Crystal; Symmetry; System; Method; Remark; Result
HfPt6Cu; P4/mmm, #123; Cu-site Zn, substitution level 1/4; DFT-HSE06; -; substitution energy -1.3 eV
TlCuS; P4/nmm, #129; two-dimensional (2D) nanosheet, 2-layer slab; rVV10; -; theoretical minimum direct band gap 0.701 eV
RbLiH2Br2Cl2; C2, #5; -; PBEsol+D3; -; conduction-band effective mass 0.39 m_0
NaFeSe2O8; C2/m, #12; O-site F (site 3 of 3), substitution level 1/24; DSH; doubtful; theoretical maximum gap around the Fermi energy 2.769 eV
V3W3Mo2; Immm; -; DFT-r2SCAN; -; E_form -0.1 eV/atom
(010)-oriented ScHfGe4 surface; Amm2, #38; t_film = 7.6 Å; DFT-PBEsol; -; DOS near E_F (about ±0.2 eV) 0.618 states/eV per atom
Fe2PtAu; P4/mmm, #123; -; DFT-PBEsol; -; "DOS near E_F (about ±0.2 eV) 0.728 states/eV per atom; mean Fermi speed 3.932 10⁵ m/s; spin polarization near E_F -54.29 %; largest on-site spin moment 2.846 μB"
Zr4MnRh3; P4/mmm, #123; Zr-site Hf (8-fold site), substitution level 1/16; DFT-r2SCAN; -; substitution energy -0.2 eV
Zr3Ti5N8; F222; B substituting for N (site 2 of 5), 1 in 16; TM; -; DOS near E_F (about ±0.4 eV) 0.408 states/eV per atom
(110)-oriented CoCuAl2 surface; Fm-3m, #225; t_film = 6.1 Å; DFT-HSE06; doubtful: it includes the strain energy of another functional's geometry; surface energy γ 1.6 J/m²
Ag3NO3Se; R3c, #161; O-site Br, substitution level 1/12; GAM; doubtful: it includes the strain energy of another functional's geometry; substitution energy 1.2 eV
Ta3TiV2C6; P3m1, #156; C-site Si (site 2 of 6), substitution level 1/24; DFT-HSE06; doubtful: the cells may differ in a second way, such as a distortion that only some of them made, so their differences needn't come from the stated change; DOS near E_F (about ±0.4 eV) 0.278 states/eV per atom
zircon (ZrSiO4); -; Si-site Se, substitution level 1/6; DFT-r2SCAN; doubtful; substitution energy 8.7 eV
(11-20)-oriented CsTiO6I surface; P312, #149; t_film = 7.8 Å; DFT-PBEsol; -; theoretical minimum direct band gap 1.869 eV
BeP2; P2_1/c, #14; neutral Be-on-P antisite defect (site 2 of 4), Be-rich environment, 24 atoms per supercell; DFT-r2SCAN; -; formation energy E_f 2.2 eV
Ti3CrAl2C2; P3m1, #156; -; DFT-r2SCAN; -; "lattice parameter a 2.996 angstrom; lattice parameter c 13.41 angstrom"
(111)-oriented Co3Ni surface; Pm-3m, #221; t_film = 10.0 Å; DFT-HSE06; doubtful: the cells may be in different spin or electronic states, so their differences needn't come from the stated change; vacuum work function 4.6 eV
Cs2TlCl5; I4mm, #107; -; DFT-HSE06; -; "lattice parameter a 7.927 angstrom; lattice parameter c 9.874 angstrom; ρ 3.466 g/cc; mean nearest-neighbour distance 2.803 angstrom; shortest interatomic distance 2.456 angstrom"
CoRhPtAl4; C2/m; -; DFT-r2SCAN; -; "DOS near E_F (about ±0.4 eV) 0.328 states/eV per atom; mixing energy relative to Co2PtAl4 and Rh2PtAl4 in the R-3m structure 6.024 meV atom⁻¹"
GaAlBN3; Cc; -; DFT-HSE06; -; "theoretical maximum gap around the Fermi energy 5.315 eV; theoretical ε(lowest unoccupied) − ε(highest occupied) 5.315 eV"
(101)-oriented Zn2SiO4 surface; I-42m, #121; t_film = 8.1 Å; DFT-HSE06; -; electron affinity 3.5 eV
Mo2RhCo; P4/mmm, #123; -; BLYP; -; DOS near E_F (about ±0.4 eV) 0.764 states/eV per atom
In2GaBNP3; P1, #1; -; DFT-PBEsol; -; E_form -0.2 eV/atom
ZrW2MoN2; P4mm; (110) surface, 6.4 Å film; optPBE-vdW; -; vacuum work function 4.1 eV